Simulation summary

compound & space group & system & method & remark & result \\
\hline
SrCuSeF & No. 129 & electron carriers & r²SCAN + spin-orbit coupling & - & thermoelectric power (TEP) at 300 K with doping of 1e+18 per cubic centimetre -336 uV/K; thermoelectric power (TEP) at 300 K with doping of 1e+19 per cubic centimetre -154 uV/K; thermoelectric power (TEP) at 300 K with doping of 1e+20 per cubic centimetre -44 uV/K \\
BaGeN2 & Cmce & electrons & r²SCAN + spin-orbit coupling & - & thermoelectric power (TEP) at 300 K with doping of 1e+18 per cubic centimetre -360 uV/K; thermoelectric power (TEP) at 300 K with doping of 1e+19 per cubic centimetre -175 uV/K; thermoelectric power (TEP) at 300 K with doping of 1e+20 per cubic centimetre -53 uV/K; thermoelectric power (TEP) at 300 K with doping of 1e+21 per cubic centimetre -52 uV/K \\
BaLaAuSe$_2$S & No. 63 & electron carriers & HSE06 + spin-orbit coupling & - & thermoelectric power (TEP) at 300 K with doping of 1e+18 per cubic centimetre -461 uV/K; thermoelectric power (TEP) at 300 K with doping of 1e+19 per cubic centimetre -267 uV/K; thermoelectric power (TEP) at 300 K with doping of 1e+20 per cubic centimetre -108 uV/K; thermoelectric power (TEP) at 300 K with doping of 1e+21 per cubic centimetre -29 uV/K \\
LiTaO$_3$ (lithium tantalate) & No. 2 & mobile holes (h⁺) & HSE06 + spin-orbit coupling & - & thermoelectric power (TEP) at 300 K with doping of 1e+18 per cubic centimetre 704 uV/K; thermoelectric power (TEP) at 300 K with doping of 1e+19 per cubic centimetre 506 uV/K; thermoelectric power (TEP) at 300 K with doping of 1e+20 per cubic centimetre 312 uV/K; thermoelectric power (TEP) at 300 K with doping of 1e+21 per cubic centimetre 134 uV/K \\
La$_3$PtGa$_5$O$_{14}$ & No. 150 & mobile holes (h⁺) & r²SCAN + spin-orbit coupling & The holes are so heavy that they may hop rather than move in bands, which the calculation assumes & thermoelectric power (TEP) at 300 K with doping of 1e+18 per cubic centimetre 741 uV/K; thermoelectric power (TEP) at 300 K with doping of 1e+19 per cubic centimetre 542 uV/K; thermoelectric power (TEP) at 300 K with doping of 1e+20 per cubic centimetre 343 uV/K; thermoelectric power (TEP) at 300 K with doping of 1e+21 per cubic centimetre 138 uV/K \\
SrTa$_2$O$_6$ (strontium metatantalate) & No. 123 & mobile holes (h⁺) & r²SCAN + spin-orbit coupling & - & thermoelectric power (TEP) at 300 K with doping of 1e+18 per cubic centimetre 709 uV/K; thermoelectric power (TEP) at 300 K with doping of 1e+19 per cubic centimetre 511 uV/K; thermoelectric power (TEP) at 300 K with doping of 1e+20 per cubic centimetre 315 uV/K; thermoelectric power (TEP) at 300 K with doping of 1e+21 per cubic centimetre 132 uV/K \\
SrTiO$_3$ (strontium titanate) & No. 99 & mobile holes (h⁺) & HSE06 + spin-orbit coupling & - & thermoelectric power (TEP) at 300 K with doping of 1e+18 per cubic centimetre 669 uV/K; thermoelectric power (TEP) at 300 K with doping of 1e+19 per cubic centimetre 472 uV/K; thermoelectric power (TEP) at 300 K with doping of 1e+20 per cubic centimetre 286 uV/K; thermoelectric power (TEP) at 300 K with doping of 1e+21 per cubic centimetre 136 uV/K \\
CdSnSbAs & No. 24 & mobile holes (h⁺) & HSE06 + spin-orbit coupling & - & thermoelectric power (TEP) at 300 K with doping of 1e+18 per cubic centimetre 18 uV/K; thermoelectric power (TEP) at 300 K with doping of 1e+19 per cubic centimetre 194 uV/K; thermoelectric power (TEP) at 300 K with doping of 1e+20 per cubic centimetre 78 uV/K; thermoelectric power (TEP) at 300 K with doping of 1e+21 per cubic centimetre 29 uV/K \\
AgZnGaS3 & Cm & electrons & HSE06 + spin-orbit coupling & - & thermoelectric power (TEP) at 300 K with doping of 1e+18 per cubic centimetre -290 uV/K; thermoelectric power (TEP) at 300 K with doping of 1e+19 per cubic centimetre -119 uV/K; thermoelectric power (TEP) at 300 K with doping of 1e+20 per cubic centimetre -32 uV/K \\
tetragonal CsPb$_2$Cl$_5$ & - & mobile holes (h⁺) & HSE06 + spin-orbit coupling & - & thermoelectric power (TEP) at 300 K with doping of 1e+18 per cubic centimetre 747 uV/K; thermoelectric power (TEP) at 300 K with doping of 1e+19 per cubic centimetre 548 uV/K; thermoelectric power (TEP) at 300 K with doping of 1e+20 per cubic centimetre 351 uV/K; thermoelectric power (TEP) at 300 K with doping of 1e+21 per cubic centimetre 159 uV/K \\
ZnBeS$_2$ & No. 115 & mobile holes (h⁺) & r²SCAN + spin-orbit coupling & - & thermoelectric power (TEP) at 300 K with doping of 1e+18 per cubic centimetre 528 uV/K; thermoelectric power (TEP) at 300 K with doping of 1e+19 per cubic centimetre 334 uV/K; thermoelectric power (TEP) at 300 K with doping of 1e+20 per cubic centimetre 158 uV/K; thermoelectric power (TEP) at 300 K with doping of 1e+21 per cubic centimetre 54 uV/K \\
As$_2$Te$_2$Se & No. 166 & electron carriers & r²SCAN + spin-orbit coupling & The undoped crystal's own electrons and holes change the coefficient by 10 μV/K or more up to 10¹⁸ per cm³ at 600 K and up to 10¹⁹ at 900 K, and the second set's often at heavier doping and lower temperature too. Those values hang on the gap, and on giving electrons and holes the same relaxation time. r2SCAN usually makes a gap too narrow. HSE06 gives these bands a gap of 0.62 eV & thermoelectric power (TEP) at 300 K with doping of 1e+18 per cubic centimetre -265 uV/K; thermoelectric power (TEP) at 300 K with doping of 1e+19 per cubic centimetre -142 uV/K; thermoelectric power (TEP) at 300 K with doping of 1e+20 per cubic centimetre -85 uV/K; thermoelectric power (TEP) at 300 K with doping of 1e+21 per cubic centimetre -53 uV/K \\